1. monoclinic Ga<sub>2</sub>O<sub>3</sub>(100)/zircon-type ZrSiO<sub>4</sub>(110) heterojunction: r2SCAN+rVV10 with HSE06 band edges valence band offset of the film with respect to the substrate 1.11 eV, conduction band offset of the film with respect to the substrate -1.21 eV
2. cubic BaF<sub>2</sub>(111)/cubic PbTiO<sub>3</sub>(110) heterojunction: r2SCAN+rVV10 with HSE06 band edges valence band offset of the film with respect to the substrate -3.29 eV, conduction band offset of the film with respect to the substrate 2.84 eV
3. cubic KCl(100)/orthorhombic BaCeO<sub>3</sub>(010) heterojunction: r2SCAN+rVV10 with HSE06 band edges valence band offset of the film with respect to the substrate -1.41 eV, conduction band offset of the film with respect to the substrate 1.29 eV
4. cubic GaSb(110)/cubic RbH(110) heterojunction, fit 3: r2SCAN+rVV10 with HSE06 band edges valence band offset of the film with respect to the substrate 3.22 eV, conduction band offset of the film with respect to the substrate -0.0714 eV
5. orthorhombic PbCl<sub>2</sub>(001)/rhombohedral Ca<sub>2</sub>AsI(0001) heterojunction: r2SCAN+rVV10 with HSE06 band edges valence band offset of the film with respect to the substrate -2.98 eV, conduction band offset of the film with respect to the substrate -0.826 eV
6. Fm-3m NaF(100) on I41/amd GdVO4(110): r2SCAN+rVV10 with HSE06 band edges (remark: 4f levels left out) valence band offset of the film with respect to the substrate -1.76 eV, conduction band offset of the film with respect to the substrate 2.61 eV
7. Fm-3m PbS(110) on Immm RbO(001): r2SCAN+rVV10 with HSE06 band edges valence band offset of the film with respect to the substrate -0.0645 eV, conduction band offset of the film with respect to the substrate -3.12 eV
8. TiO<sub>2</sub>(100) [P4<sub>2</sub>/mnm]/monoclinic ZrO<sub>2</sub>(110) heterojunction: r2SCAN+rVV10 with HSE06 band edges valence band offset of the film with respect to the substrate -0.188 eV, conduction band offset of the film with respect to the substrate -2.01 eV
9. cubic HfO<sub>2</sub>(110)/cubic AlAs(110) heterojunction: r2SCAN+rVV10 with HSE06 band edges valence band offset of the film with respect to the substrate -3.28 eV, conduction band offset of the film with respect to the substrate 0.168 eV
10. BaBr2(001) [Pnma]/BaNiO3(10-10) [P63/mmc] interface, coincidence cell 2: r2SCAN+rVV10 with HSE06 band edges valence band offset of the film with respect to the substrate 0.778 eV, conduction band offset of the film with respect to the substrate 2.77 eV
11. Fm-3m LiI(110) on P21/c Ba2TiO4(10-1): r2SCAN+rVV10 with HSE06 band edges valence band offset of the film with respect to the substrate 1.17 eV, conduction band offset of the film with respect to the substrate 0.366 eV
12. β-PbF<sub>2</sub>(110)/tetragonal MnF<sub>2</sub>(100) heterojunction: r2SCAN+rVV10 with HSE06 band edges valence band offset of the film with respect to the substrate -1.04 eV, conduction band offset of the film with respect to the substrate -0.429 eV
13. R-3m NaTlO2(10-14) on P3221 SiO2(10-11), fit 2: r2SCAN+rVV10 with HSE06 band edges valence band offset of the film with respect to the substrate 1.09 eV, conduction band offset of the film with respect to the substrate -4.94 eV
14. trigonal BeF<sub>2</sub>(01-11)/tetragonal SnO<sub>2</sub>(100) heterojunction, fit 2: r2SCAN+rVV10 with HSE06 band edges valence band offset of the film with respect to the substrate -2.02 eV, conduction band offset of the film with respect to the substrate 6.19 eV
15. R-3c Cr2O3(01-12) on Cmc21 Zn2PN3(100): r2SCAN+rVV10 with HSE06 band edges valence band offset of the film with respect to the substrate -0.304 eV, conduction band offset of the film with respect to the substrate 0.0283 eV
16. Fm-3m CaS(100) on F-43m ZnSe(100): r2SCAN+rVV10 with HSE06 band edges valence band offset of the film with respect to the substrate -0.793 eV, conduction band offset of the film with respect to the substrate 0.261 eV
17. rhombohedral RbLuSe<sub>2</sub>(11-20)/monoclinic ZrO<sub>2</sub>(110) heterojunction: r2SCAN+rVV10 with HSE06 band edges valence band offset of the film with respect to the substrate 2.61 eV, conduction band offset of the film with respect to the substrate 0.0584 eV
18. cubic NaBr(100)/cubic Cu<sub>3</sub>NbSe<sub>4</sub>(100) heterojunction: r2SCAN+rVV10 with HSE06 band edges valence band offset of the film with respect to the substrate -1.89 eV, conduction band offset of the film with respect to the substrate 1.30 eV
19. tetragonal SnO(001)/tetragonal WO<sub>3</sub>(001) heterojunction: r2SCAN+rVV10 with HSE06 band edges valence band offset of the film with respect to the substrate 1.89 eV, conduction band offset of the film with respect to the substrate 0.470 eV
20. orthorhombic SrHfO<sub>3</sub>(001)/tetragonal AlInP<sub>2</sub>(100) [zincblende (110)] heterojunction: r2SCAN+rVV10 with HSE06 band edges valence band offset of the film with respect to the substrate -3.14 eV, conduction band offset of the film with respect to the substrate 0.417 eV
21. cubic SrTiO<sub>3</sub>(100)/tetragonal ZrO<sub>2</sub>(001) heterojunction: r2SCAN+rVV10 with HSE06 band edges valence band offset of the film with respect to the substrate 1.08 eV, conduction band offset of the film with respect to the substrate -1.27 eV
22. P63/mmc MoTe2(0001) on Cmcm Al2TiO5(010): r2SCAN+rVV10 with HSE06 band edges valence band offset of the film with respect to the substrate 3.56 eV, conduction band offset of the film with respect to the substrate 0.0440 eV
23. orthorhombic Ag<sub>3</sub>AsS<sub>4</sub>(010)/orthorhombic Rb<sub>2</sub>Se<sub>3</sub>(110) heterojunction: r2SCAN+rVV10 with HSE06 band edges valence band offset of the film with respect to the substrate -0.559 eV, conduction band offset of the film with respect to the substrate -0.514 eV
24. R-3c Al2O3(01-12) on P2/c ScTaO4(010): r2SCAN+rVV10 with HSE06 band edges valence band offset of the film with respect to the substrate 0.535 eV, conduction band offset of the film with respect to the substrate 2.94 eV